Simulation summary

Compound, Space group, Case, Functional, Remark, Result
Al11O15N, P1, 600 K, r2SCAN, -, lattice thermal conductivity κL in the a direction 12 W m⁻¹ K⁻¹; κL along b 13 W m⁻¹ K⁻¹; lattice thermal conductivity along [001] 12 W m⁻¹ K⁻¹
CsYCdSe3, Cmcm, electrons, HSE06+SOC, -, Seebeck coefficient at 900 K and a carrier concentration of 1e+18 cm⁻³ -643 μV/K; Seebeck coefficient at 900 K and a carrier concentration of 1e+19 cm⁻³ -446 μV/K; Seebeck coefficient at 900 K and a carrier concentration of 1e+20 cm⁻³ -256 μV/K; Seebeck coefficient at 900 K and a carrier concentration of 1e+21 cm⁻³ -109 μV/K
Sr3Sc(BO3)3, R-3, 300 K, r2SCAN, -, "lattice component of thermal conductivity (κl) 2.0 W m⁻¹ K⁻¹; lattice thermal conductivity without isotope scattering 2.0 W m⁻¹ K⁻¹; lattice contribution to the thermal conductivity with 100 nm grains 1.7 W m⁻¹ K⁻¹; lattice contribution to the thermal diffusivity 0.85 mm²/s; CV per unit volume 2.31 MJ/(m³ K); anharmonic linewidth/frequency (heat-capacity-weighted, %) 2.6"
Ba2YInTe5, Cmc21, -, r2SCAN+rVV10 and r2SCAN, signs depend on the cell's orientation, piezoelectric coefficient d15 2.3 pC/N; piezoelectric coefficient d24 4.6 pC/N; piezoelectric coefficient d31 -0.2 pC/N; piezoelectric coefficient d32 8.0 pC/N; piezoelectric coefficient d33 -3.5 pC/N
Ca2YNbO6, P21/c, electrons, r2SCAN+SOC, -, largest ratio of power factor to scattering time at room temperature 20 ×10¹⁰ W/(m K² s); largest ratio of power factor to scattering time at 600 K 43 ×10¹⁰ W/(m K² s); largest ratio of power factor to scattering time at 900 K 55 ×10¹⁰ W/(m K² s)
ZnBeS2, P-4m2, -, r2SCAN, without LO-TO splitting, highest-frequency Γ mode without LO–TO splitting 562 cm-1
Sr5CaAl2O8F2, Fmm2, holes, r2SCAN+SOC, -, Seebeck coefficient at 900 K and a carrier concentration of 1e+18 cm⁻³ 791 μV/K; Seebeck coefficient at 900 K and a carrier concentration of 1e+19 cm⁻³ 592 μV/K; Seebeck coefficient at 900 K and a carrier concentration of 1e+20 cm⁻³ 394 μV/K; Seebeck coefficient at 900 K and a carrier concentration of 1e+21 cm⁻³ 197 μV/K
Er3Ir3Ga8, Immm, -, r2SCAN, -, intrinsic resistivity at 300 K 64.0 micro-ohm cm
USb2O6, C2/m, -, r2SCAN+rVV10, -, nearest-neighbour bond length d(U–O) 1.82 angstrom; nearest-neighbour bond length d(Sb–O) 1.96 angstrom
ScSnMoO6, P42nm, -, PBEsol+U, -, optical dielectric constant 5.79; ionic permittivity 27.3; refraction index 2.41; optical birefringence 0.124; optical reflectivity at photon energies below Eg 0.170; αe 15.5 Å³ per formula unit
Bi2MgMnO6, R3, -, r2SCAN+U, without LO-TO splitting, highest-frequency Γ mode without LO–TO splitting 682 cm-1
AgBi2CuO2Se2, P-4m2, electrons, r2SCAN+SOC, "The undoped crystal's own electrons and holes change the coefficient by 10 μV/K or more up to 10¹⁸ per cm³ at 600 K and up to 10¹⁹ at 900 K, and the second set's often at heavier doping and lower temperature too. Those values hang on the gap, and on giving electrons and holes the same relaxation time. r2SCAN usually makes a gap too narrow. HSE06 gives these bands a gap of 0.83 eV", Seebeck coefficient at room temperature and a carrier concentration of 1e+18 cm⁻³ -303 μV/K; Seebeck coefficient at room temperature and a carrier concentration of 1e+19 cm⁻³ -138 μV/K; Seebeck coefficient at room temperature and a carrier concentration of 1e+20 cm⁻³ -61 μV/K
ScWN3, P21/m, 600 K, r2SCAN, -, lattice thermal conductivity κL in the a direction 4.8 W m⁻¹ K⁻¹; κL along b 9.0 W m⁻¹ K⁻¹; lattice thermal conductivity along [001] 3.5 W m⁻¹ K⁻¹
NiVO4, C2/m, 300 K, r2SCAN+U, -, frequency below which phonons contribute 50% of κL 74 cm-1; frequency below which phonons contribute 90% of κL 229 cm-1
CaAu4Cd2, I4/mmm, -, r2SCAN, -, intrinsic resistivity at 300 K 14.0 micro-ohm cm
Rb3CrF7, P4/mbm, -, r2SCAN+U, -, rate of change of the top mode's frequency with pressure 6.8 cm-1/GPa; mode Grüneisen parameter of the highest-frequency phonon 0.31; lowest mode gamma of vibrations at 50 cm-1 or higher 0.22; bulk modulus B 29 GPa
Ba2SnTe2S2, P21/m, -, HSE06+SOC, -, "Seebeck coefficient along the most conductive principal axis at 600 K without doping -911 μV/K; Seebeck coefficient along the most conductive principal axis at 900 K without doping -700 μV/K; thermopower S at 600 K (undoped, direction of second-highest electrical conductivity) 756 μV/K; thermopower S at 900 K (undoped, direction of second-highest electrical conductivity) 536 μV/K; zero-doping Seebeck coefficient at 600 K in the third most conductive principal direction -114 μV/K; zero-doping Seebeck coefficient at 900 K in the third most conductive principal direction -130 μV/K"
NiTi4(PO4)6, R-3, 600 K, r2SCAN+U, -, κL along a in a single 100 nm grain 1.8 W m⁻¹ K⁻¹; intragranular κ_lat along the b axis (grain size 100 nm) 1.8 W m⁻¹ K⁻¹; lattice contribution to the thermal conductivity along c within one grain of size 100 nm 1.5 W m⁻¹ K⁻¹
PtGeTe, P213, -, r2SCAN, -, optical dielectric constant 26.2; ionic permittivity 6.57; refraction index 5.12; optical birefringence 0.000; optical reflectivity at photon energies below Eg 0.453; αe 13.3 Å³ per formula unit
CoP3, Im-3, -, r2SCAN+SOC, "The undoped crystal's own electrons and holes change the coefficient by 10 μV/K or more up to 10¹⁹ per cm³ at 300 K, up to 10¹⁹ at 600 K and up to 10²⁰ at 900 K, and the second set's often at heavier doping and lower temperature too. Those values hang on the overlap, and on giving electrons and holes the same relaxation time. r2SCAN can close a real gap. HSE06 gives these bands a gap of 0.17 eV", ni(300 K) 1.6e+19 cm^-3; ni(600 K) 3.8e+19 cm^-3; ni(900 K) 6.8e+19 cm^-3
Ba4SbAsO, I4mm, -, r2SCAN+rVV10, -, ΔEf -1.81 eV per atom
CuGaTeS, Cc, 600 K, r2SCAN, -, Λ_median of heat-carrying phonons 69 nm; median vg of heat-carrying phonons 2.3 km/s; median lifetime of heat-carrying phonons 29 ps
TlC4O2F2, P-1, electrons, HSE06+SOC, -, Seebeck coefficient at room temperature and a carrier concentration of 1e+18 cm⁻³ -507 μV/K; Seebeck coefficient at room temperature and a carrier concentration of 1e+19 cm⁻³ -311 μV/K; Seebeck coefficient at room temperature and a carrier concentration of 1e+20 cm⁻³ -134 μV/K; Seebeck coefficient at room temperature and a carrier concentration of 1e+21 cm⁻³ -25 μV/K
SrIn2S4, Cccm, -, r2SCAN+rVV10, -, one-dimensional rms displacement of Sr atoms at 0 K 0.047 angstrom; one-dimensional rms displacement of In atoms at 0 K 0.042 angstrom; one-dimensional rms displacement of S atoms at 0 K 0.054 angstrom
EuSnF7, P21, -, r2SCAN, -, mean force-constant self-term for Eu 246 N/m; mean force-constant self-term for Sn 568 N/m; mean force-constant self-term for F 126 N/m
Ba4SrS5, Immm, -, r2SCAN+rVV10, -, one-dimensional rms displacement of Ba atoms at 0 K 0.039 angstrom; one-dimensional rms displacement of Sr atoms at 0 K 0.045 angstrom; one-dimensional rms displacement of S atoms at 0 K 0.056 angstrom
BaCuAsS4, I-4, -, r2SCAN and r2SCAN+rVV10, signs depend on the cell's orientation, linear electrooptic coefficient r51 (ionic term) 4.28 pm/V; linear electrooptic coefficient r41 (ionic term) 5.66 pm/V; linear electrooptic coefficient r13 (ionic term) 1.27 pm/V; linear electrooptic coefficient r63 (ionic term) 0.25 pm/V
Ca3Sn2S7, P63, -, r2SCAN+rVV10, -, average vibrational frequency of the calcium atoms 174 cm-1; average vibrational frequency of the tin atoms 143 cm-1; average vibrational frequency of the sulfur atoms 226 cm-1
C14 ScRu2, -, -, r2SCAN, -, maximum phonon frequency 303 cm-1; mean phonon frequency 164 cm-1; Debye characteristic temperature from the first moment of the phonon spectrum 315 K; width of the widest forbidden frequency range between phonon bands 13 cm-1; phonon zero-point energy EZP 30.6 meV atom⁻¹; isochoric specific heat capacity (298 K) 0.286 J/g·K
Sr2Hf3O8, C2/m, -, r2SCAN, -, √⟨u_a²⟩ of O at 298 K 0.083 angstrom; u_rms(O) along b at 298 K 0.081 angstrom; rms displacement of O along c at 298 K 0.081 angstrom
In3AlF6, Fmmm, -, HSE06+SOC, -, intrinsic σ/τ at 900 K 0.00033 ×10¹⁸ per Ω m s
CuSe2Br, P21/c, -, r2SCAN+rVV10, without LO-TO splitting, highest-frequency Γ mode without LO–TO splitting 278 cm-1